{"compound": "BaLa4Cu4FeO13", "space_group": "P4/m", "method": "r²SCAN+U", "heat of formation [eV atom⁻¹]": -2.43}
{"compound": "CuIn5S8", "space_group": "C2", "method": "r²SCAN+rVV10", "heat of formation [eV atom⁻¹]": -0.69}
{"compound": "Sc2V3Si4", "space_group": "P21/c", "method": "r2SCAN", "heat of formation [eV atom⁻¹]": -0.78}
{"compound": "tribarium tungstate", "space_group": "Fm-3m", "method": "HSE06", "heat of formation [eV atom⁻¹]": -2.63}
{"compound": "Ba3GeO5", "space_group": "I4/mcm", "method": "r2SCAN", "heat of formation [eV atom⁻¹]": -2.74}
{"compound": "Y2ZrO5", "space_group": "Pnma", "method": "r2SCAN", "heat of formation [eV atom⁻¹]": -3.77}
{"compound": "Zr3CdO", "space_group": "Pm-3m", "method": "r2SCAN", "heat of formation [eV atom⁻¹]": -1.16}
{"compound": "LiDyOSe", "space_group": "P4/nmm", "method": "r²SCAN+rVV10", "heat of formation [eV atom⁻¹]": -2.70}
{"compound": "distorted-rutile niobium dioxide", "space_group": "I41/a", "experiment": "formation enthalpy = -807 kJ/mol (tetragonal, 298 K)", "method": "r2SCAN", "heat of formation [eV atom⁻¹]": -2.79}
{"compound": "KSc2F7", "space_group": "Cmmm", "method": "r2SCAN", "heat of formation [eV atom⁻¹]": -4.08}
{"compound": "3R-silver nickelate", "space_group": "R-3m", "method": "r2SCAN", "heat of formation [eV atom⁻¹]": -0.80}
{"compound": "Ba3In2O5Te", "space_group": "Pmma", "system": "no spin", "method": "r2SCAN", "heat of formation [eV atom⁻¹]": -2.30}
{"compound": "sodium cuprate(III)", "space_group": "C2/m", "method": "r²SCAN+U", "heat of formation [eV atom⁻¹]": -1.14}
{"compound": "tetragonal zirconium oxysulfide", "space_group": "P4/nmm", "method": "r2SCAN", "heat of formation [eV atom⁻¹]": -2.77}
{"compound": "Ca5Al9", "space_group": "R-3m", "method": "r2SCAN", "heat of formation [eV atom⁻¹]": -0.34}
{"compound": "Na2Pt(OH)6", "space_group": "P-3", "method": "r²SCAN+rVV10", "heat of formation [eV atom⁻¹]": -1.22}
{"compound": "Sc4AsS3", "space_group": "Cmmm", "method": "r2SCAN", "heat of formation [eV atom⁻¹]": -1.99}
{"compound": "CaPdGe", "space_group": "Imm2", "method": "r2SCAN", "heat of formation [eV atom⁻¹]": -0.84}
{"compound": "Sr2Ca2Bi2O", "space_group": "I4/mmm", "method": "r2SCAN", "heat of formation [eV atom⁻¹]": -1.78}
{"compound": "Pb2TeSe", "space_group": "R-3m", "method": "r2SCAN", "heat of formation [eV atom⁻¹]": -0.58}
{"compound": "Sr2HoMoO6", "space_group": "P21/c", "method": "r2SCAN", "heat of formation [eV atom⁻¹]": -3.08}
{"compound": "Fe6Ge2Si", "space_group": "P-62m", "method": "r2SCAN", "heat of formation [eV atom⁻¹]": -0.08}
{"compound": "AgInSnSe4", "space_group": "I-4", "method": "r²SCAN+rVV10", "heat of formation [eV atom⁻¹]": -0.46}
{"compound": "rock-salt titanium nitride", "space_group": "Fm-3m", "experiment": "formation enthalpy = -336.6 kJ/mol (NaCl type)", "method": "r2SCAN", "heat of formation [eV atom⁻¹]": -1.92}